First-principles data

Ti2Co [No. 227], Mg substituting for Ti (6-fold site), 1 out of 16 | HSE | density of electronic states g(E) within roughly 0.4 eV on either side of the Fermi level: 0.700 states/eV per atom
Sr3Ca4Zn [No. 123] | GGA-PBEsol | density of electronic states g(E) within roughly 0.4 eV on either side of the Fermi level: 1.185 states/eV per atom
ScTiCu4GaAl [No. 123], neutral Al-site vacancy, supercell of 32 atoms | DFT-LDA | density of electronic states g(E) within roughly 0.4 eV on either side of the Fermi level: 0.388 states/eV per atom
TaNiCuZn [No. 216], Au substituting for Zn, 1 out of 8 | HSE | density of electronic states g(E) within roughly 0.4 eV on either side of the Fermi level: 0.343 states/eV per atom
C15 NbCr2, Sb substituting for Cr, 1 out of 16 | r²SCAN | density of electronic states g(E) within roughly 0.4 eV on either side of the Fermi level: 0.924 states/eV per atom
Ti3Al2 [No. 166] | MVS | density of electronic states g(E) within roughly 0.4 eV on either side of the Fermi level: 0.567 states/eV per atom | electron spin polarization in an energy window around EF: -10.75 % | maximum spin magnetic moment on a single atom: 0.787 Bohr magnetons
Mg5Pd4Ni [No. 123], Fe substituting for Pd (next to 8 Mg, 1 Ni and 5 Pd), 1 out of 16 | r²SCAN | density of electronic states g(E) within roughly 0.4 eV on either side of the Fermi level: 0.360 states/eV per atom | electron spin polarization in an energy window around EF: -7.28 % | total spin moment per cell: 3.646 Bohr magnetons | maximum spin magnetic moment on a single atom: 3.131 Bohr magnetons
Ir5Rh3 [No. 123], Ag substituting for Rh (site 2 of 2), 16.7% Ag doping | GGA-PBEsol | density of electronic states g(E) within roughly 0.4 eV on either side of the Fermi level: 1.110 states/eV per atom
Pd12In3Sb [No. 123] | GGA-PBEsol | density of electronic states g(E) within roughly 0.4 eV on either side of the Fermi level: 0.641 states/eV per atom
WVS2Se2 [No. 156] | DFT-LDA | density of electronic states g(E) within roughly 0.4 eV on either side of the Fermi level: 0.348 states/eV per atom | electron spin polarization in an energy window around EF: -12.08 % | maximum spin magnetic moment on a single atom: 0.728 Bohr magnetons
GdNi4As2 [No. 136] | HSE12s | density of electronic states g(E) within roughly 0.4 eV on either side of the Fermi level: 0.165 states/eV per atom | electron spin polarization in an energy window around EF: 0.00 % | maximum spin magnetic moment on a single atom: 7.058 Bohr magnetons
cubic Laves phase HfCr2 | WC | density of electronic states g(E) within roughly 0.4 eV on either side of the Fermi level: 0.736 states/eV per atom